Relaxed structures from a DFT study of interstitial W in Al8SbAs7 (F-43m)

They can include metastable forms and reference structures, such as a clean host or a free molecule. Learned potentials proposed many of the starting structures, and made any amorphous part.

A periodic cell (Al32As28Sb4W, charge +4), relaxed in r2SCAN:
65
Lattice="0 11.485 0 -11.485 0 0 0 0 11.485" pbc="T T T"
As -5.737 0.001 0.025
As -11.48 5.745 0.025
Sb -5.765 5.716 0.02
Al -4.264 1.416 1.409
Al -1.407 4.263 1.406
Al -10.065 7.218 1.41
Al -7.219 10.075 1.406
Al -10.003 1.478 1.502
Al -1.472 10.009 1.489
Al -7.451 4.031 1.598
Al -4.049 7.432 1.608
W -5.749 5.733 2.593
As -8.612 0.001 2.874
As -2.86 0.006 2.861
As -11.481 2.869 2.873
As -5.689 2.911 2.894
As -2.904 5.669 2.903
As -8.57 5.793 2.895
As -11.475 8.621 2.862
As -5.813 8.577 2.903
Al -4.211 9.992 4.25
Al -1.402 1.403 4.313
Al -7.267 1.496 4.276
Al -9.984 4.213 4.275
Al -1.488 7.269 4.251
Al -10.078 10.079 4.313
Al -4.221 4.231 4.437
Al -7.25 7.262 4.439
As -5.738 5.744 5.697
Sb -0.002 5.749 5.721
As -2.86 8.621 5.738
Sb -5.731 11.477 5.72
As -11.48 0.002 5.76
As -2.82 2.808 5.792
As -8.621 2.86 5.763
As -8.673 8.662 5.793
Al -4.282 7.199 7.145
Al -10.058 1.424 7.184
Al -4.246 1.457 7.248
Al -1.464 4.244 7.241
Al -7.195 4.287 7.156
Al -10.024 7.236 7.249
Al -7.237 10.018 7.241
Al -1.427 10.055 7.164
As -8.6 0.022 8.616
As -11.46 2.882 8.616
As -5.752 2.874 8.606
As -8.607 5.729 8.606
As -2.866 5.771 8.599
As -5.711 8.616 8.599
As -0.022 8.614 8.618
As -2.868 11.46 8.617
Al -1.477 1.485 9.935
Al -4.162 4.179 9.902
Al -7.302 7.319 9.902
Al -9.998 10.005 9.936
Al -7.146 1.404 10.046
Al -10.077 4.336 10.046
Al -4.324 10.078 10.05
Al -1.404 7.158 10.051
As -8.642 2.84 11.414
As -2.843 8.64 11.429
Sb -11.479 0.005 11.474
As -2.855 2.859 11.482
As -8.623 8.626 11.481

A periodic cell (Al32As28Sb4W, charge +2, atomic moments summing to 1.5 μB), relaxed in r2SCAN with forces of up to 0.12 eV/Å left:
65
Lattice="0 11.485 0 -11.485 0 0 0 0 11.485" pbc="T T T"
As -5.729 0.012 0.026
Sb -5.744 5.737 0.006
As -11.469 5.752 0.026
Al -4.265 1.448 1.42
Al -1.412 4.283 1.423
Al -10.033 7.217 1.421
Al -7.199 10.069 1.423
Al -10.01 1.472 1.511
Al -7.324 4.157 1.458
Al -4.153 7.33 1.489
Al -1.465 10.016 1.502
As -8.605 0.006 2.884
As -2.852 0.021 2.874
As -11.475 2.875 2.884
As -5.709 2.917 2.886
As -2.871 5.719 2.898
As -8.564 5.771 2.886
W -5.721 5.761 2.863
As -11.461 8.628 2.874
As -5.762 8.611 2.898
Al -1.399 1.419 4.322
Al -7.251 1.514 4.268
Al -9.968 4.231 4.269
Al -1.48 7.275 4.263
Al -4.206 10.002 4.263
Al -10.063 10.082 4.322
Al -4.177 4.217 4.405
Al -7.265 7.304 4.404
Sb -5.733 0.008 5.727
Sb -11.474 5.748 5.728
As -5.727 5.755 5.7
As -11.474 0.007 5.766
As -2.813 2.818 5.81
As -8.612 2.869 5.768
As -2.845 8.636 5.755
As -8.663 8.668 5.81
Al -10.049 1.432 7.196
Al -7.182 4.299 7.172
Al -4.273 7.208 7.167
Al -1.416 10.065 7.194
Al -4.256 1.471 7.268
Al -1.459 4.264 7.261
Al -10.01 7.225 7.268
Al -7.217 10.023 7.26
As -8.597 0.022 8.625
As -11.459 2.884 8.625
As -5.738 2.89 8.623
As -8.591 5.743 8.623
As -2.865 5.761 8.617
As -5.72 8.617 8.617
As -0.002 8.618 8.627
As -2.863 11.479 8.628
Al -1.474 1.495 9.98
Al -4.203 4.231 9.992
Al -7.25 7.278 9.992
Al -9.987 10.009 9.98
Al -7.155 1.427 10.058
Al -10.055 4.327 10.057
Al -1.408 7.173 10.059
Al -4.309 10.072 10.06
Sb -11.478 0.005 11.476
As -8.65 2.831 11.457
As -2.84 2.872 11.483
As -8.61 8.641 11.483
As -2.832 8.649 11.462

A periodic cell (Al32As28Sb4W), relaxed in r2SCAN:
65
Lattice="0 11.485 0 -11.485 0 0 0 0 11.485" pbc="T T T"
As -5.74 0.001 0.007
As -11.48 5.742 0.007
Al -4.297 1.449 1.414
Al -7.263 4.218 1.448
Al -1.444 4.302 1.425
Al -10.032 7.184 1.414
Al -7.18 10.037 1.426
Al -10.004 1.478 1.5
Al -4.227 7.256 1.465
Al -1.488 9.993 1.495
As -2.87 0.007 2.864
As -5.713 2.889 2.86
As -0.005 2.871 2.868
As -2.879 5.725 2.879
As -8.593 5.768 2.861
W -5.73 5.751 2.89
As -11.474 8.611 2.863
As -5.756 8.602 2.88
As -8.61 11.477 2.868
Al -7.233 1.51 4.235
Al -9.972 4.247 4.236
Al -1.504 7.242 4.244
Al -4.239 9.978 4.245
Al -1.427 1.423 4.306
Al -10.058 10.054 4.305
Al -4.264 4.266 4.385
Al -7.216 7.217 4.385
As -11.478 0.002 5.74
As -8.605 2.876 5.738
Sb 0.001 5.74 5.722
As -2.857 8.624 5.746
Sb -5.742 11.483 5.723
As -2.853 2.841 5.769
As -5.726 5.756 5.76
As -8.641 8.629 5.769
Al -10.044 1.437 7.163
Al -4.262 1.472 7.245
Al -7.173 4.308 7.167
Al -1.479 4.254 7.237
Al -10.01 7.219 7.245
Al -4.293 7.188 7.167
Al -7.227 10.001 7.237
Al -1.425 10.056 7.173
As -8.609 0.013 8.606
As -11.467 2.872 8.607
As -5.746 2.868 8.614
As -8.614 5.735 8.614
As -2.864 5.748 8.608
As -5.733 8.617 8.609
As -0.011 8.61 8.615
As -2.872 11.47 8.614
Al -1.484 1.487 9.975
Al -4.231 4.233 9.987
Al -7.247 7.249 9.987
Al -9.995 9.998 9.976
Al -7.17 1.425 10.056
Al -10.056 4.311 10.057
Al -1.429 7.163 10.057
Al -4.319 10.053 10.058
Sb -5.742 5.739 11.445
As -8.631 2.85 11.475
As -2.852 2.865 11.47
As -8.616 8.629 11.47
As -2.863 8.618 11.473
Sb -0.002 11.481 11.477

A periodic cell (Al32As28Sb4W, charge +3, atomic moments summing to 2.4 μB), relaxed in r2SCAN with forces of up to 0.12 eV/Å left:
65
Lattice="0 11.485 0 -11.485 0 0 0 0 11.485" pbc="T T T"
As -5.738 0 0.014
As -11.482 5.744 0.015
Al -4.274 1.434 1.398
Al -7.336 4.145 1.391
Al -1.428 4.276 1.4
Al -10.048 7.207 1.399
Al -4.133 7.348 1.383
Al -7.206 10.053 1.4
Al -10.018 1.464 1.503
Al -1.46 10.021 1.496
W -5.731 5.75 2.848
As -2.874 0.006 2.863
As -5.726 2.928 2.88
As -0.004 2.874 2.868
As -2.929 5.721 2.886
As -8.554 5.755 2.881
As -11.475 8.607 2.863
As -5.76 8.552 2.885
As -8.607 11.477 2.869
Al -1.407 1.404 4.304
Al -7.269 1.5 4.271
Al -9.982 4.212 4.271
Al -1.498 7.27 4.266
Al -4.212 9.983 4.266
Al -10.078 10.075 4.304
Al -4.203 4.199 4.461
Al -7.283 7.279 4.461
As -11.482 0.001 5.747
As -5.74 5.741 5.72
Sb 0.001 5.741 5.712
Sb -5.741 11.481 5.711
As -2.805 2.798 5.808
As -8.624 2.857 5.765
As -2.854 8.627 5.758
As -8.683 8.676 5.807
Al -10.062 1.419 7.185
Al -7.205 4.276 7.183
Al -4.275 7.206 7.174
Al -1.418 10.063 7.18
Al -4.264 1.458 7.256
Al -1.46 4.257 7.253
Al -10.023 7.218 7.256
Al -7.224 10.02 7.253
As -8.611 0.01 8.612
As -11.47 2.87 8.612
As -5.746 2.873 8.615
As -8.609 5.735 8.614
As -2.869 5.753 8.608
As -5.728 8.613 8.608
As -0.004 8.618 8.61
As -2.864 11.477 8.609
Al -7.165 1.406 10.039
Al -1.48 1.485 9.97
Al -4.201 4.209 9.967
Al -10.075 4.317 10.039
Al -1.4 7.165 10.031
Al -7.273 7.281 9.966
Al -9.996 10.002 9.97
Al -4.316 10.081 10.032
As -8.672 2.809 11.428
As -2.801 8.68 11.413
Sb -11.48 0.002 11.465
As -2.852 2.859 11.473
Sb -5.744 5.739 11.461
As -8.622 8.629 11.473

A periodic cell (Al32As28Sb4W, charge +2, atomic moments summing to 1.5 μB), relaxed in r2SCAN with forces of up to 0.13 eV/Å left:
65
Lattice="0 11.485 0 -11.485 0 0 0 0 11.485" pbc="T T T"
As -5.745 0 0
As -0.004 5.737 0.012
As -8.611 8.601 0.018
As -2.872 8.596 0.004
Sb 0 11.455 0.006
Al -4.281 1.397 1.424
Al -1.417 4.292 1.426
Al -10.062 7.17 1.433
Al -7.167 10.028 1.423
Al -10.006 1.474 1.478
Al -7.264 4.252 1.489
Al -4.258 7.221 1.48
Al -1.488 9.964 1.495
As -2.838 5.755 2.845
As -8.661 11.413 2.845
As -11.474 2.857 2.875
As -5.736 2.865 2.873
As -8.61 5.753 2.856
As -11.481 8.597 2.88
As -5.74 8.602 2.877
As -2.852 11.48 2.861
Al -7.295 1.423 4.119
Al -9.954 4.244 4.221
Al -4.212 9.981 4.219
Al -1.415 1.397 4.289
Al -4.239 4.357 4.252
Al -7.194 7.166 4.293
Al -1.472 7.221 4.264
Al -10.075 10.017 4.335
W -5.741 2.856 5.748
As -2.862 2.865 5.745
Sb -11.465 5.697 5.739
As -8.608 8.598 5.747
As -2.87 8.603 5.748
Sb -5.742 11.469 5.748
As -11.476 0 5.753
As -8.535 2.87 5.763
As -5.754 5.724 5.762
Al -10.035 1.401 7.203
Al -10.018 7.236 7.234
Al -4.284 7.165 7.202
Al -1.415 10.028 7.173
Al -4.115 1.425 7.303
Al -1.478 4.253 7.274
Al -7.271 4.455 7.279
Al -7.264 9.971 7.272
As -5.757 2.871 8.543
As -11.473 2.848 8.619
As -2.849 5.753 8.619
As -5.738 8.598 8.616
As -0.01 8.602 8.619
As -8.624 11.462 8.632
As -8.687 5.78 8.695
As -2.839 11.413 8.666
Al -7.196 1.401 10.043
Al -1.473 1.474 10.013
Al -4.214 4.244 9.963
Al -7.226 7.237 10.025
Al -9.998 9.961 10.006
Al -10.086 4.276 10.093
Al -1.424 7.17 10.069
Al -4.328 10.017 10.084
As -8.609 2.849 11.48
As -2.868 2.858 11.483
Sb -5.733 5.696 11.472

A periodic cell (Al32As28Sb4W, charge +1, atomic moments summing to 0.8 μB), relaxed in r2SCAN with forces of up to 0.11 eV/Å left:
65
Lattice="0 11.485 0 -11.485 0 0 0 0 11.485" pbc="T T T"
Al -4.306 1.438 1.406
Al -1.406 4.293 1.398
Al -10.026 7.163 1.419
Al -7.145 10.034 1.406
Al -9.981 1.488 1.469
Al -7.221 4.233 1.479
Al -4.243 7.216 1.467
Al -1.503 9.996 1.488
As -8.573 0.004 2.828
As -2.862 0.027 2.841
As -8.586 5.748 2.842
As -2.887 5.675 2.831
As -11.467 2.875 2.857
As -5.729 2.86 2.861
As -11.472 8.61 2.869
As -5.72 8.605 2.852
Al -1.574 7.208 4.138
Al -7.214 1.483 4.243
Al -9.954 4.261 4.213
Al -4.214 9.998 4.204
Al -1.436 1.442 4.278
Al -4.321 4.288 4.313
Al -7.164 7.164 4.281
Al -10.002 10.123 4.254
As -11.464 0.039 5.724
As -8.596 2.876 5.727
As -2.853 2.872 5.728
Sb -11.464 5.765 5.726
As -5.729 5.754 5.728
W -11.469 8.62 5.727
As -8.61 8.61 5.729
As -2.834 8.614 5.719
Sb -5.722 11.456 5.724
Al -10.018 1.444 7.178
Al -4.239 1.482 7.215
Al -7.136 4.291 7.152
Al -1.496 4.264 7.237
Al -4.292 7.165 7.173
Al -7.232 9.997 7.244
Al -1.454 10.148 7.199
Al -9.871 7.208 7.317
As -8.583 0.027 8.604
As -2.884 0 8.632
As -11.472 2.872 8.595
As -5.72 2.861 8.595
As -8.565 5.678 8.632
As -2.864 5.75 8.608
As -11.455 8.617 8.573
As -5.729 8.604 8.601
Al -7.149 1.439 10.047
Al -1.468 1.483 9.988
Al -4.231 4.236 9.977
Al -7.206 7.219 9.991
Al -1.427 7.167 10.03
Al -9.941 9.997 9.958
Al -10.054 4.289 10.056
Al -4.313 10.029 10.055
As -8.601 2.865 11.467
As -2.849 2.862 11.469
Sb -5.727 5.717 11.471
As -11.469 5.752 11.467
As -8.593 8.605 11.469
As -2.857 8.603 11.469
Sb -11.462 11.453 11.468
As -5.728 11.481 11.469

A periodic cell (Al32As28Sb4W, charge +1, atomic moments summing to 1.8 μB), relaxed in r2SCAN with forces of up to 0.11 eV/Å left:
65
Lattice="0 11.485 0 -11.485 0 0 0 0 11.485" pbc="T T T"
As -2.856 2.876 0.004
Al -4.302 1.437 1.417
Al -1.408 4.283 1.413
Al -10.006 7.151 1.405
Al -7.153 10.037 1.412
Al -9.984 1.498 1.462
Al -7.214 4.226 1.473
Al -4.235 7.225 1.47
Al -1.503 9.994 1.469
As -8.563 0.035 2.822
As -2.852 0.013 2.838
As -8.58 5.74 2.839
As -2.885 5.671 2.828
As -11.443 8.627 2.837
As -11.468 2.866 2.87
As -5.719 2.866 2.86
As -5.717 8.607 2.853
Al -1.577 7.244 4.079
Al -7.203 1.497 4.244
Al -9.949 4.257 4.207
Al -4.193 9.982 4.205
Al -9.947 10.087 4.206
Al -1.434 1.415 4.282
Al -4.308 4.28 4.311
Al -7.146 7.152 4.265
As -8.611 2.866 5.726
As -2.841 2.864 5.722
As -5.721 5.743 5.73
Sb -11.468 5.775 5.727
W -11.471 8.611 5.73
As -8.577 8.628 5.701
Sb -5.706 11.459 5.72
As -2.797 8.631 5.765
As -0.017 11.433 5.762
Al -10.023 1.416 7.178
Al -4.262 1.524 7.219
Al -1.497 4.248 7.241
Al -7.155 4.283 7.152
Al -4.28 7.159 7.187
Al -7.21 9.993 7.248
Al -9.82 7.245 7.322
Al -1.571 10.15 7.314
As -0.023 8.631 8.54
As -8.579 0.013 8.596
As -11.464 2.864 8.585
As -5.744 2.876 8.599
As -8.568 5.671 8.629
As -2.865 5.728 8.608
As -5.713 8.603 8.602
As -2.94 0.087 8.684
Al -9.947 9.981 9.936
Al -7.158 1.437 10.044
Al -1.475 1.524 10.006
Al -4.24 4.227 9.984
Al -7.212 7.225 9.979
Al -1.444 7.158 10.023
Al -10.052 4.28 10.051
Al -4.321 10.037 10.066
As -5.736 0.003 11.479
As -8.601 2.865 11.462
As -11.471 5.743 11.464
Sb -5.728 5.728 11.472
As -8.595 8.607 11.46
As -2.856 8.603 11.457
Sb -11.46 11.46 11.45

A periodic cell (Al32As28Sb4W, charge +2, atomic moments summing to 1.5 μB), relaxed in r2SCAN with forces of up to 0.13 eV/Å left:
65
Lattice="0 11.485 0 -11.485 0 0 0 0 11.485" pbc="T T T"
Al -4.305 1.439 1.411
Al -1.41 4.297 1.403
Al -10.011 7.15 1.404
Al -7.145 10.045 1.404
Al -9.985 1.49 1.46
Al -7.218 4.229 1.478
Al -4.25 7.225 1.459
Al -1.509 10.007 1.468
As -8.567 0.021 2.825
As -2.856 0.022 2.836
As -8.581 5.749 2.84
As -2.904 5.68 2.828
As -11.468 2.873 2.858
As -5.724 2.863 2.861
As -11.466 8.618 2.852
As -5.718 8.611 2.854
Al -1.54 7.177 4.102
Al -7.203 1.489 4.245
Al -9.941 4.252 4.2
Al -4.201 9.999 4.203
Al -9.971 10.112 4.23
Al -1.438 1.435 4.271
Al -4.321 4.284 4.316
Al -7.144 7.15 4.269
As -8.6 2.873 5.728
As -2.852 2.865 5.726
Sb -11.474 5.737 5.734
As -5.721 5.753 5.733
W -11.469 8.609 5.728
As -8.592 8.617 5.725
As -2.78 8.624 5.744
As -11.484 11.48 5.742
Sb -5.711 11.452 5.721
Al -10.012 1.435 7.182
Al -4.261 1.505 7.214
Al -7.144 4.297 7.154
Al -4.28 7.154 7.184
Al -1.51 4.237 7.254
Al -9.842 7.178 7.284
Al -7.21 10.007 7.253
Al -1.514 10.21 7.258
As 0 8.624 8.523
As -8.577 0.022 8.599
As -11.467 2.865 8.596
As -5.738 2.872 8.599
As -8.568 5.681 8.649
As -2.868 5.731 8.612
As -5.718 8.602 8.599
As -2.931 0.048 8.675
Al -9.944 9.999 9.943
Al -7.153 1.44 10.049
Al -1.471 1.505 10.006
Al -4.244 4.231 9.987
Al -7.201 7.226 9.994
Al -1.44 7.154 10.023
Al -10.057 4.284 10.064
Al -4.33 10.029 10.074
As -5.732 0.006 11.476
As -8.601 2.864 11.468
As -2.856 2.872 11.482
Sb -5.733 5.722 11.475
As -11.475 5.753 11.465
As -8.597 8.611 11.463
As -2.855 8.602 11.461
Sb -11.462 11.452 11.454

A periodic cell (Al32As28Sb4W, charge +2, atomic moments summing to 1.5 μB), relaxed in r2SCAN with forces of up to 0.11 eV/Å left:
65
Lattice="0 11.485 0 -11.485 0 0 0 0 11.485" pbc="T T T"
As -2.887 2.84 0
Sb -5.756 5.708 0.002
As -0.009 5.722 0.003
As -8.552 8.591 0.016
W -5.757 8.576 -0.001
As -5.77 11.445 0.014
Al -1.431 4.266 1.425
Al -4.3 1.401 1.453
Al -10.034 1.473 1.486
Al -7.28 4.209 1.523
Al -10.052 7.122 1.454
Al -1.493 9.975 1.523
Al -7.287 10.176 1.53
Al -4.129 7.148 1.555
As -5.774 8.591 2.794
As -8.704 0.017 2.945
As -5.755 2.833 2.865
As -0.027 2.839 2.87
As -2.856 5.649 2.92
As -8.641 5.699 2.884
As -0.004 8.569 2.87
As -2.865 11.472 2.87
Al -4.233 9.966 4.215
Al -1.44 1.405 4.32
Al -7.244 1.474 4.276
Al -10.015 4.197 4.257
Al -4.345 4.252 4.334
Al -7.211 7.122 4.295
Al -1.488 7.194 4.265
Al -10.102 9.998 4.344
As -2.889 2.832 5.738
As -5.76 5.721 5.737
Sb -0.019 5.686 5.743
As -8.628 8.569 5.732
As -2.884 8.579 5.732
Sb -5.749 11.423 5.726
As -0.02 11.457 5.748
As -8.628 2.84 5.754
Al -10.078 1.407 7.168
Al -4.273 1.459 7.217
Al -1.505 4.196 7.233
Al -7.182 4.265 7.159
Al -4.298 7.119 7.161
Al -10.025 7.193 7.213
Al -7.28 9.973 7.223
Al -1.434 10.012 7.161
As -5.757 2.839 8.615
As -0.011 2.832 8.617
As -8.677 5.649 8.582
As -2.869 5.715 8.596
As -5.754 8.585 8.608
As -0.005 8.579 8.61
As -8.627 11.473 8.592
As -2.855 11.475 8.581
Al -7.313 7.145 9.858
Al -7.21 1.4 10.028
Al -1.491 1.458 9.999
Al -4.228 4.218 9.957
Al -1.432 7.118 10.024
Al -9.972 9.966 9.959
Al -4.255 10.077 9.987
Al -10.091 4.252 10.073
As -8.622 2.833 11.483
As -2.877 8.586 11.48
Sb -11.482 11.423 11.474

A periodic cell (Al64As56Sb8W, charge +2, atomic moments summing to 1.5 μB), relaxed in r2SCAN:
129
Lattice="-11.485 0 11.485 0 11.485 11.485 -11.485 11.485 0" pbc="T T T"
As -2.877 2.873 0.009
Sb -5.744 5.741 0.004
As -8.611 8.607 0.008
As -2.874 0.008 2.87
As -5.739 2.872 2.872
As -0.011 2.871 2.869
As -8.612 5.746 2.872
As -2.876 5.735 2.873
As -11.476 8.613 2.869
As -5.75 8.608 2.872
As -8.617 11.472 2.868
Al -4.315 4.311 4.309
Al -7.174 7.17 4.309
Al -10.056 10.053 4.321
Al -12.918 12.915 4.322
As -8.612 2.871 5.749
As -2.875 2.873 5.733
As -5.743 5.742 5.74
As -8.613 8.611 5.732
As -2.876 8.608 5.748
As -11.486 11.484 5.747
As -14.346 8.623 5.762
As -8.626 14.343 5.761
Al -7.172 4.314 7.165
Al -9.991 7.245 7.23
Al -4.317 7.169 7.167
Al -7.248 9.989 7.23
Al -12.907 10.064 7.187
Al -10.066 12.904 7.187
Al -15.726 12.978 7.229
Al -12.98 15.724 7.23
As -8.621 0.011 8.624
As -11.478 2.867 8.621
As -5.749 2.875 8.613
As -14.363 5.748 8.616
As -8.61 5.736 8.613
As -2.879 5.745 8.614
As -17.221 8.606 8.615
As -11.491 8.611 8.611
As -5.741 8.607 8.615
As -0.015 8.617 8.623
As -14.36 11.48 8.611
As -8.614 11.488 8.613
As -2.871 11.474 8.621
As -11.482 14.356 8.612
As -5.751 14.36 8.616
As -8.609 17.219 8.615
Al -10.074 4.332 10.04
Al -7.271 7.266 9.987
Al -10.005 10.002 9.977
Al -4.336 10.07 10.041
Al -18.639 12.899 10.041
Al -12.969 12.966 9.977
Al -15.703 15.698 9.988
Al -12.903 18.636 10.042
Al -12.92 7.186 10.057
Al -15.785 10.05 10.055
Al -7.189 12.918 10.057
Al -10.053 15.783 10.056
As -8.656 2.832 11.438
As -2.835 8.653 11.439
As -11.487 5.746 11.494
As -14.362 8.61 11.484
As -8.629 8.626 11.486
As -17.226 11.481 11.493
Sb -11.488 11.483 11.488
As -5.749 11.484 11.494
As -14.344 14.34 11.488
As -8.613 14.359 11.484
Sb -17.23 17.225 11.506
As -11.485 17.222 11.493
Al -12.926 4.314 12.92
Al -10.061 7.205 12.9
Al -18.656 10.043 12.92
Al -7.208 10.058 12.9
Al -15.764 12.903 12.899
Al -4.317 12.923 12.92
Al -12.907 15.761 12.899
Al -10.046 18.653 12.921
Al -15.737 7.233 12.982
Al -12.983 9.986 12.972
Al -21.498 12.958 12.994
Al -9.99 12.979 12.97
Al -18.817 15.622 12.959
Al -7.236 15.733 12.983
Al -15.626 18.814 12.958
Al -12.962 21.494 12.996
As -11.484 8.613 14.36
As -14.356 11.483 14.361
As -8.616 11.482 14.36
As -17.214 14.365 14.371
As -11.485 14.353 14.36
As -20.069 17.249 14.374
W -17.229 17.224 14.356
As -14.369 17.211 14.371
As -17.252 20.065 14.374
Al -12.989 7.233 15.73
Al -15.736 9.979 15.73
Al -7.236 12.986 15.731
Al -21.474 15.698 15.747
Al -9.982 15.733 15.731
Al -15.702 21.471 15.748
Al -10.083 10.08 15.783
Al -12.896 12.893 15.783
Al -18.761 12.972 15.75
Al -12.976 18.757 15.752
Al -15.687 15.684 15.866
Al -18.778 18.775 15.894
Sb -11.482 5.743 17.214
Sb -17.227 11.485 17.216
As -11.49 11.485 17.244
Sb -5.746 11.479 17.215
As -17.234 17.23 17.179
Sb -11.488 17.225 17.217
As -8.682 8.678 17.293
As -14.304 14.3 17.282
Al -12.929 10.044 18.659
Al -10.049 12.924 18.658
Al -15.754 12.956 18.747
Al -18.683 15.772 18.657
Al -12.959 15.751 18.747
Al -15.774 18.679 18.657
Al -21.504 18.701 18.752
Al -18.705 21.501 18.753
Al -12.991 12.986 21.481
Al -15.737 15.734 21.481
Al -18.719 18.716 21.481
Al -21.469 21.464 21.482
Sb -11.487 11.483 22.953

A periodic cell (Al64As56Sb8W), relaxed in r2SCAN:
129
Lattice="-11.485 0 11.485 0 11.485 11.485 -11.485 11.485 0" pbc="T T T"
As -2.868 2.871 0.009
Sb -5.74 5.745 0.006
As -8.614 8.617 0.008
As -2.873 0.004 2.877
As -5.737 2.871 2.873
As -0.001 2.876 2.876
As -8.614 5.748 2.873
As -2.868 5.741 2.873
As -11.483 8.612 2.876
As -5.745 8.617 2.873
As -8.609 11.485 2.876
Al -4.309 4.313 4.309
Al -7.173 7.176 4.31
Al -10.05 10.053 4.309
Al -12.916 12.92 4.31
As -8.614 2.87 5.749
As -2.87 2.874 5.735
As -5.741 5.744 5.741
As -8.612 8.615 5.735
As -2.868 8.617 5.749
As -11.483 11.486 5.738
As -14.347 8.624 5.764
As -8.621 14.35 5.764
Al -7.172 4.313 7.172
Al -9.991 7.24 7.231
Al -4.311 7.175 7.172
Al -7.235 9.994 7.231
Al -12.906 10.062 7.182
Al -10.059 12.909 7.182
Al -15.731 12.978 7.229
Al -12.974 15.736 7.229
As -8.61 0.012 8.617
As -11.475 2.879 8.618
As -5.741 2.873 8.608
As -8.611 5.743 8.609
As -2.871 5.744 8.61
As -14.355 5.756 8.624
As -17.215 8.615 8.621
As -11.49 8.61 8.615
As -5.74 8.613 8.611
As -0.008 8.616 8.618
As -14.361 11.478 8.614
As -8.606 11.492 8.615
As -2.873 11.479 8.619
As -11.476 14.364 8.613
As -5.75 14.359 8.625
As -8.611 17.22 8.623
Al -7.251 7.253 9.995
Al -9.994 9.997 9.981
Al -12.966 12.97 9.979
Al -15.716 15.718 9.995
Al -12.911 18.65 10.05
Al -10.053 4.325 10.052
Al -12.913 7.176 10.064
Al -15.795 10.056 10.064
Al -4.322 10.059 10.051
Al -18.646 12.916 10.05
Al -7.172 12.917 10.063
Al -10.053 15.799 10.063
Sb -11.484 0.004 11.484
As -8.627 2.858 11.464
As -11.478 5.748 11.495
Sb -5.74 5.748 11.456
As -14.351 8.619 11.485
As -8.622 8.626 11.482
As -2.853 8.632 11.463
As -17.221 11.494 11.495
Sb -11.479 11.485 11.488
As -5.745 11.482 11.495
As -14.34 14.344 11.478
As -8.613 14.357 11.485
As -11.49 17.224 11.495
Al -12.913 4.314 12.919
Al -10.027 7.178 12.913
Al -7.176 10.032 12.914
Al -18.657 10.058 12.919
Al -15.79 12.943 12.913
Al -4.309 12.916 12.92
Al -18.751 15.705 12.944
Al -12.938 15.793 12.914
Al -10.055 18.661 12.92
Al -15.7 18.756 12.942
Al -15.729 7.242 12.981
Al -12.975 9.993 12.983
Al -21.479 12.977 12.987
Al -9.988 12.981 12.983
Al -7.236 15.734 12.983
Al -12.973 21.484 12.988
As -11.472 8.61 14.351
As -14.359 11.496 14.351
As -8.607 11.477 14.353
As -17.214 14.377 14.366
As -11.491 14.362 14.353
As -20.077 17.242 14.367
W -17.224 17.229 14.387
As -14.372 17.219 14.365
As -17.238 20.082 14.366
Al -12.974 7.241 15.732
Al -15.729 9.995 15.733
Al -18.73 13.006 15.734
Al -7.236 12.978 15.734
Al -21.447 15.725 15.731
Al -9.991 15.734 15.734
Al -13.001 18.733 15.735
Al -15.721 21.452 15.733
Al -10.059 10.063 15.787
Al -12.908 12.911 15.787
Al -15.749 15.755 15.879
Al -18.7 18.705 15.879
Sb -17.231 11.494 17.217
As -11.483 11.488 17.228
Sb -22.959 17.224 17.215
Sb -11.489 17.236 17.219
Sb -17.22 22.964 17.217
As -8.64 8.644 17.259
As -14.326 14.33 17.26
As -17.227 17.229 17.255
Al -12.916 10.057 18.66
Al -10.053 12.921 18.662
Al -15.746 12.971 18.738
Al -18.664 15.79 18.658
Al -12.968 15.751 18.738
Al -21.485 18.711 18.738
Al -15.786 18.668 18.657
Al -18.707 21.488 18.738
Al -12.978 12.984 21.475
Al -15.73 15.736 21.481
Al -18.719 18.725 21.481
Al -21.472 21.478 21.476
